Computed values

Sr4MgO5 (space group I4/m) by DFT-PBEsol -> hole conductivity effective mass (directional harmonic mean) 0.865 mₑ, arithmetic mean of the Voigt and Reuss shear moduli 61.39 GPa, Young's modulus (Voigt–Reuss–Hill average) 152.3 GPa, elastic modulus C11 186.3 GPa, elastic modulus C12 59.99 GPa
LaLuO3 (space group P3m1) by DFT-r2SCAN -> hole conductivity effective mass (directional harmonic mean) 1.230 mₑ
LiLuO2 (space group I41/amd), -0.75% biaxial strain in the (110) plane by AM05 -> hole conductivity effective mass (directional harmonic mean) 0.856 mₑ, strain energy 0.867 meV atom⁻¹, mean in-plane stress (negative in compression) -1.556 GPa
sulfurous anhydride (space group Aea2), at 0.5 GPa by r2SCAN+D3(BJ) -> hole conductivity effective mass (directional harmonic mean) 1.760 mₑ
Mg5ZnSSe5 (space group R3) by DFT-PBEsol -> hole conductivity effective mass (directional harmonic mean) 0.560 mₑ, arithmetic mean of the Voigt and Reuss shear moduli 16.38 GPa, Young's modulus (Voigt–Reuss–Hill average) 44.44 GPa, elastic modulus C11 76.21 GPa, elastic modulus C12 44.18 GPa
MgZnGa2Al2O8 (space group Imm2), -1.5% biaxial strain in the (001) plane by PBEsol+U (remark: doubtful) -> hole conductivity effective mass (directional harmonic mean) 1.918 mₑ
hexagonal cadmium monosulfide, -0.5% uniaxial strain along [1-100] by DFT-PBEsol -> hole conductivity effective mass (directional harmonic mean) 0.337 mₑ, strain energy 0.125 meV atom⁻¹, axial stress under uniaxial loading (tensile positive) -0.246 GPa; vs measured: unstrained CdS (P63mc): hole mass = 0.8 m_e (300 K)
Kr (space group Fm-3m), at 6 GPa by LDA+SOC -> hole conductivity effective mass (directional harmonic mean) 0.958 mₑ
C7H11NO5 (space group P-1), +2% uniaxial strain along [010], other dimensions held by r2SCAN+D3(BJ) (remark: doubtful) -> hole conductivity effective mass (directional harmonic mean) 6.835 mₑ
SbInO3 (space group Pnma) by DFT-r2SCAN -> hole conductivity effective mass (directional harmonic mean) 1.973 mₑ, optical transition energy (median) 6.619 eV
HgPb4S3Se2 (space group I4/mmm) by DFT-r2SCAN -> hole conductivity effective mass (directional harmonic mean) 0.319 mₑ
AgH4C2N3S2 (space group P21/c) by rVV10 -> hole conductivity effective mass (directional harmonic mean) 1.228 mₑ
Pd2GeS6 (space group C2/m) by rev-vdW-DF2 -> hole conductivity effective mass (directional harmonic mean) 0.907 mₑ, optical transition energy (median) 2.254 eV
C12H4Cl4S4 (space group P21/c), at 3 GPa by r2SCAN+D3(BJ)-ATM -> hole conductivity effective mass (directional harmonic mean) 4.489 mₑ
NaCaInF6 (space group P3) by MVS (remark: doubtful) -> hole conductivity effective mass (directional harmonic mean) 6.114 mₑ
Ag2MgSiO4 (space group I-4) by DFT-PBEsol (remark: doubtful) -> hole conductivity effective mass (directional harmonic mean) 2.258 mₑ
InAl2As3 (space group Imm2) by DFT-PBEsol -> hole conductivity effective mass (directional harmonic mean) 0.173 mₑ
Ba2La2O5 (space group P21/c), -0.75% biaxial strain in the (001) plane by DFT-r2SCAN (remark: doubtful) -> hole conductivity effective mass (directional harmonic mean) 3.804 mₑ
CdPb4Se3Te2 (space group Cm) by AM05 -> hole conductivity effective mass (directional harmonic mean) 0.181 mₑ
alpha-diboron trioxide, -1.5% uniaxial strain along [0001] by DFT (LDA) (remark: doubtful) -> hole conductivity effective mass (directional harmonic mean) 3.652 mₑ
tin(II) oxide (space group Pmn21), +4.5% shear strain between [100] and [001] by r2SCAN+rVV10 -> hole conductivity effective mass (directional harmonic mean) 0.720 mₑ
diniobium pentoxide (space group P-1) by AK13 -> hole conductivity effective mass (directional harmonic mean) 1.228 mₑ
CsAlTe2 (space group C2/c) by PBEsol+D3(BJ) -> hole conductivity effective mass (directional harmonic mean) 0.964 mₑ
SrPbTeO6 (space group P312) by DFT-PBEsol -> hole conductivity effective mass (directional harmonic mean) 4.254 mₑ, arithmetic mean of the Voigt and Reuss shear moduli 39.00 GPa, Young's modulus (Voigt–Reuss–Hill average) 101.7 GPa, elastic modulus C11 188.2 GPa, elastic modulus C12 100.4 GPa
Tl2SnSe3 (space group P-1) by optB88-vdW -> hole conductivity effective mass (directional harmonic mean) 0.346 mₑ
BaSc2Te4O12 (space group P-1) by mBEEF -> hole conductivity effective mass (directional harmonic mean) 1.619 mₑ
TeCl (space group P-1) by r2SCAN+SOC -> hole conductivity effective mass (directional harmonic mean) 2.038 mₑ
K2SrPbSn2O7 (space group P3) by LAK -> hole conductivity effective mass (directional harmonic mean) 5.126 mₑ, optical transition energy (median) 7.320 eV
BaGe7P12 (space group R-3) by TASK -> hole conductivity effective mass (directional harmonic mean) 0.501 mₑ
C10H8N6 (space group P21), at 1.5 GPa by r2SCAN+D3(BJ) (remark: doubtful) -> hole conductivity effective mass (directional harmonic mean) 4.774 mₑ
ordered Mg0.2Zn0.8O (space group Immm), +2% biaxial strain in the (001) plane by DFT-PBEsol (remark: doubtful) -> hole conductivity effective mass (directional harmonic mean) 0.875 mₑ
Li5PTe (space group P4/mmm) by DFT (LDA) -> hole conductivity effective mass (directional harmonic mean) 0.456 mₑ, arithmetic mean of the Voigt and Reuss shear moduli 31.43 GPa, Young's modulus (Voigt–Reuss–Hill average) 74.10 GPa, elastic modulus C11 94.73 GPa, elastic modulus C12 -5.89 GPa